First-principles data

Compound & Symmetry & Case & Functional & Surface energy [J m-2] & measured \\
\hline
YRu2 & Fd-3m & (100) surface & DFT (r2SCAN) & 2.12 & - \\
ScTiNi2 & Fm-3m & (331) surface, no spin & DFT (r2SCAN) & 1.62 & - \\
L12 La3In(111) & - & - & DFT (r2SCAN) & 0.78 & - \\
Co2Al3(10-10) & P-3m1 & - & DFT (r2SCAN) & 1.88 & - \\
ScRh3B & Pm-3m & (110) surface & DFT (r2SCAN) & 2.29 & - \\
ScCo(110) & Pm-3m & - & DFT (r2SCAN) & 1.98 & - \\
rock-salt SnSe(210) & Fm-3m & - & DFT (PBE) & 0.17 & - \\
Hf3Ta3Rh8B6(100) & Pm-3m & - & DFT (r2SCAN) & 0.33 & - \\
ScMgTl(11-20) & P63/mmc & - & DFT (r2SCAN) & 0.98 & - \\
A15 Nb3Au(100) & - & - & DFT (r2SCAN) & 2.34 & - \\
L21 YAu2In(111) & - & - & DFT (r2SCAN) & 1.07 & - \\
bcc Ta(100) & - & - & r2SCAN+rVV10 & 2.98 & Ta (Im-3m): mean surface energy 2.5 J/m² (at the melting point) \\